DFT (PBE) run on In3P2As (I-4m2, tetragonal) finished: lattice constant a = 4.270 Å, lattice constant c = 18.08 Å, density = 4.850 g/cm³, mean distance to the nearest neighbour = 2.603 Å
PBE0@PBE run on ordered AlP0.5As0.5 (R3m, rhombohedral), +1% biaxial strain in the (0001) plane finished: theoretical smallest direct gap = 3.537 eV